compound, symmetry, method, result
TaTe3, "Cmcm, no. 63", r2SCAN+rVV10, shear modulus 27 GPa; elastic modulus (E) 67 GPa
ZnCdAu2, "P4/mmm, no. 123", r2SCAN, average volume per atom 17.2 Å3/atom